| formula | symmetry | system | method | remark | result |
|---|---|---|---|---|---|
| AlCdPt$_2$In$_2$ | P$\bar{4}$m2 | keeping the MgCdPt$_2$In$_2$ lattice | r2SCAN | - | DOS within ~0.2 eV of E$_F$ 0.364 states/eV per atom |
| TaPd$_6$Al | P4/mmm | - | LDA | - | DOS within ~0.2 eV of E$_F$ 0.123 states/eV per atom |
| CdAu2Al | P4/mmm | - | SCAN+rVV10 | - | DOS within ~0.2 eV of E$_F$ 0.239 states/eV per atom; average electron speed at the Fermi level 12.10 10⁵ m/s |
| Ga$_5$NAs$_4$ | R3m | - | AM05 | - | DOS within ~0.2 eV of E$_F$ 0.068 states/eV per atom |
| Ru$_2$Si$_3$ | P6$_3$/mmc | - | PBEsol | - | DOS within ~0.2 eV of E$_F$ 0.519 states/eV per atom |
| Ba$_2$InSn$_3$ | Cm | - | HSEsol | - | DOS within ~0.2 eV of E$_F$ 0.424 states/eV per atom |
| PtAg$_3$ | Pm$\bar{3}$m | - | LDA (VWN) | - | DOS within ~0.2 eV of E$_F$ 0.343 states/eV per atom; average electron speed at the Fermi level 8.424 10⁵ m/s |
| MgBeSbH | P3m1 | - | PBEsol | - | DOS within ~0.2 eV of E$_F$ 0.131 states/eV per atom; polycrystalline shear modulus in the Voigt-Reuss-Hill approximation 26.97 GPa; E$_{Hill}$ 70.26 GPa; elastic stiffness constant C$_{11}$ 104.4 GPa; elastic stiffness constant C$_{12}$ 59.62 GPa; elastic stiffness constant C$_{13}$ 28.90 GPa |
| TiFe$_4$Pd | F$\bar{4}$3m | - | MS1 | doubtful | DOS within ~0.2 eV of E$_F$ 0.695 states/eV per atom; spin polarization around the Fermi energy -21.73 %; highest spin moment of any atom 2.285 μB |
| ordered W$_{1.5}$Mo$_{1.5}$Sn$_{0.5}$Ge$_{0.5}$ | R3 | - | HISS | - | DOS within ~0.2 eV of E$_F$ 0.406 states/eV per atom |
| IrPt$_2$Fe | Pmmm | - | r2SCAN | not the ground state | DOS within ~0.2 eV of E$_F$ 1.049 states/eV per atom; average electron speed at the Fermi level 3.131 10⁵ m/s; spin polarization around the Fermi energy 6.70 %; highest spin moment of any atom 3.322 μB |
| SrPdAg$_4$ | P$\bar{6}$m2 | - | PBEsol | - | DOS within ~0.2 eV of E$_F$ 0.290 states/eV per atom |
| Hf3Al2B4 | R32 | - | r2SCAN | - | DOS within ~0.2 eV of E$_F$ 0.127 states/eV per atom |
| Hf$_4$PtPd | P4/mmm | - | optB88-vdW | - | DOS within ~0.2 eV of E$_F$ 0.575 states/eV per atom |
| CaAs$_3$ | C2/m | - | r²SCAN+rVV10+SOC | - | DOS within ~0.2 eV of E$_F$ 0.061 states/eV per atom |
| LaIr2SiAs | I4mm | - | LDA | - | DOS within ~0.2 eV of E$_F$ 0.400 states/eV per atom |
| NbNi$_2$ | Immm | - | PBEsol | - | DOS within ~0.2 eV of E$_F$ 0.731 states/eV per atom; average electron speed at the Fermi level 3.911 10⁵ m/s; polycrystalline shear modulus in the Voigt-Reuss-Hill approximation 68.21 GPa; E$_{Hill}$ 185.4 GPa; Voigt-Reuss-Hill Poisson ratio ν$_{VRH}$ 0.359; polycrystalline longitudinal elastic wave velocity v$_l$ 5.801 km/s |
| Ti2HfSb | P4/mmm | - | HSE06 | - | DOS within ~0.2 eV of E$_F$ 0.678 states/eV per atom; average electron speed at the Fermi level 3.415 10⁵ m/s |
| Ti$_2$VSi$_3$ | Amm2 | biaxial ε$_∥$ = -1.6%, (100) plane | PBEsol | - | DOS within ~0.2 eV of E$_F$ 0.603 states/eV per atom; energy relative to the unstrained structure 4.303 meV atom⁻¹; half-trace of the in-plane stress tensor (compression negative) -3.393 GPa |
| YB$_2$ | I4/mmm | keeping the YC$_2$ lattice | OFR2 | - | DOS within ~0.2 eV of E$_F$ 0.449 states/eV per atom; average electron speed at the Fermi level 6.132 10⁵ m/s |
| TaWTiRu | F$\bar{4}$3m | keeping the TaWMoRu lattice | LDA | - | DOS within ~0.2 eV of E$_F$ 0.537 states/eV per atom; average electron speed at the Fermi level 4.794 10⁵ m/s |
| Sc$_2$GaP | Cmcm | biaxial ε$_∥$ = +0.5%, (001) plane | PBEsol | - | DOS within ~0.2 eV of E$_F$ 0.478 states/eV per atom; energy relative to the unstrained structure 0.529 meV atom⁻¹; half-trace of the in-plane stress tensor (compression negative) 0.807 GPa |
| ordered Hf$_{0.75}$Ti$_{0.25}$N | Cmmm | - | HISS | - | DOS within ~0.2 eV of E$_F$ 0.260 states/eV per atom |
| HfNb$_2$WN$_4$ | Pmm2 | - | optB88-vdW | - | DOS within ~0.2 eV of E$_F$ 0.214 states/eV per atom |
| NbTe | P6$_3$/mmc | - | LDA | - | DOS within ~0.2 eV of E$_F$ 0.739 states/eV per atom; average electron speed at the Fermi level 4.578 10⁵ m/s |
| ScSi$_2$ | P6/mmm | - | PBEsol | - | DOS within ~0.2 eV of E$_F$ 0.581 states/eV per atom; average electron speed at the Fermi level 6.091 10⁵ m/s |
| MgY$_2$ScC | P4/mmm | - | HSE06 | - | DOS within ~0.2 eV of E$_F$ 0.712 states/eV per atom; polycrystalline shear modulus in the Voigt-Reuss-Hill approximation 54.84 GPa; E$_{Hill}$ 132.6 GPa; elastic stiffness constant C$_{11}$ 130.5 GPa; elastic stiffness constant C$_{12}$ 47.94 GPa; elastic stiffness constant C$_{13}$ 41.90 GPa |
| BaGe$_3$Si | I4mm | - | HSE06 | - | DOS within ~0.2 eV of E$_F$ 0.388 states/eV per atom |
| Cu4InSn | F-43m | - | PBEsol | - | DOS within ~0.2 eV of E$_F$ 0.234 states/eV per atom; direction-averaged ω$_p$ 6.232 eV; ⟨ρλ⟩ (orientational average) 13.11 10⁻¹⁶ Ω m² |
| LaPdSi | P-6m2 | +1.2% uniaxial strain along [1-100] | LDA (VWN) | - | DOS within ~0.2 eV of E$_F$ 0.799 states/eV per atom; average electron speed at the Fermi level 3.602 10⁵ m/s |
| NbRhAu | I4mm | - | HSE06 | - | DOS within ~0.2 eV of E$_F$ 0.479 states/eV per atom; average electron speed at the Fermi level 4.404 10⁵ m/s |
| ScTi$_3$Ag$_4$ | I4mm | - | r2SCAN | - | DOS within ~0.2 eV of E$_F$ 0.663 states/eV per atom |